Computed values

We ran r²SCAN+rVV10 on Li3YCl6 [R3] and found that its total magnetic moment per atom is 0.0 μ_B/atom.

When KSe$_{6}$Ta$_{2}$ [Immm, no. 71] is calculated with r²SCAN+rVV10, the total magnetic moment per atom is 0.0 μ_B/atom.